Computed values

Task: estimate the r²SCAN result for Sr3CaGe4 [Cm].
Answer: density of states within about 0.4 eV of the Fermi level 0.357 states/eV per atom, highest zone-centre vibration of the computed cell 196.3 cm⁻¹ and energy of mixing from SrGe and CaGe in the Cmcm structure 10.48 meV/atom